Calculated properties

Ce incorporated on the Zn sublattice (CeZn) in ordered Mg0.5Zn0.5O in Pmc2_1 (an ordered alloy) was studied in r2SCAN, where its QTAIM charge of the Ce atom with the defect in the +2 charge state equals 2.31 e and its QTAIM charge of the Ce atom with the defect in the +1 charge state equals 2.01 e.

Within r2SCAN, substitutional cerium in diamond-cubic germanium in Fd-3m, no. 227 is found to have a QTAIM charge of the Ce atom with the defect in the +1 charge state of 1.46 e and a QTAIM charge of the Ce atom with the defect in the -1 charge state of 1.47 e.